DFT results

PBEsol on HSE06 geometries gives a Be substitutional on Al paired with a Si substitutional on Al in w-AlN (charge +1, spin 1/2, about Cs symmetry, nucleus: Al with 4 N at 1.87 to 1.89 Å, 1.89 Å from the atom with the most spin) (remark: the isotropic part lacks core polarization) a ²⁷Al isotropic hyperfine coupling constant of -21.2 MHz and a ²⁷Al anisotropic hyperfine constant b (A∥ = a + 2b) of 0.89 MHz.